Calculations on tetragonal SrY2Sc2Si2S [#129] (compare: mixture) with RPBE yield a V0 (RPBE) of 24.82 Å^3/atom, a ΔEf (RPBE) of -0.984 eV per atom and a maximum atomic moment m_max at the RPBE level of 0.16 μB.
With RPBE, we obtain for the (101) surface of L10 CuAu [P4/mmm] a sulfur adsorption energy calculated with the RPBE functional of -0.51 eV.